DFT results

Q: What does MACE-MPA-0 (machine-learned potential) give for NaBiRu2O6 (space group R3)?
A: The formation energy is -1.24 eV/atom.

Task: estimate the GGA-PBEsol result for ordered Mg0.5Zn0.5Te (space group Cm).
Answer: formation energy -0.59 eV/atom

Q: What does GGA-PBEsol give for novgorodovaite (CaCH2O3Cl)?
A: The formation energy is -1.75 eV/atom.

Q: What does GGA-PBE give for La5Si3 (space group I4/mcm)?
A: The formation energy is -0.61 eV/atom.

Q: What does GGA-PBE give for InGaTiAs3 (space group P3m1)?
A: The formation energy is -0.23 eV/atom.

Q: What does PET-MAD-S 1.6 (machine-learned potential) give for Hf2Al3C4 (space group P63/mmc)?
A: The formation energy is -0.66 eV/atom.

Q: What does PBE+U give for Sb2V2O7 (space group Imma)?
A: The formation energy is -1.92 eV/atom.

Task: estimate the optB88-vdW result for SnSi4C3Ge2 (space group R3m).
Answer: formation energy 0.12 eV/atom

Task: estimate the vdW-DF-C09 result for a 2D sheet of SnBi2Te4.
Answer: formation energy -0.20 eV/atom

Q: What does SCAN give for ZrNiAuIn (space group P4mm) (remark: doubtful: it includes the strain energy of another functional's geometry)?
A: The formation energy is -0.43 eV/atom.

Task: estimate the MACE-MPA-0 (machine-learned potential) result for ordered Sn0.5Si0.5O2 (space group R-3m).
Answer: formation energy -2.14 eV/atom

Q: What does PW91 give for Sr3In (space group Fm-3m)?
A: The formation energy is -0.26 eV/atom.

Task: estimate the GGA-PBE result for Fe4Co3 (space group R3).
Answer: formation energy 0.07 eV/atom

Q: What does SCAN give for Sn3MoSe4Te4 (space group P3m1) (remark: doubtful: it includes the strain energy of another functional's geometry)?
A: The formation energy is -0.04 eV/atom.

Task: estimate the LDA result for ScNbO4 (space group P-4m2).
Answer: formation energy -3.41 eV/atom

Task: estimate the revTPSS result for 2H-CuAlO2 (space group P63/mmc) (remark: doubtful: it includes the strain energy of another functional's geometry).
Answer: formation energy -2.06 eV/atom